DFT results

Task: estimate the r2SCAN result for the O interstitial at SiO2/4H-SiC interfaces on the two polar faces (0.3 Å into the 4H-SiC from interface 1, the Si face, (0001), of 4H-SiC against SiO2, bonded to 1 C + 1 Si at charge 0, bonded to 2 Si at charge -2) (remark: one site in one model; its rebonding leaves an atom further out short of a bond; the defect moves or rebonds away from this site; its depth differs with its charge; the same calculation in HSE06 missed its lab check).
Answer: effective correlation energy U (charge -1) -1.60 eV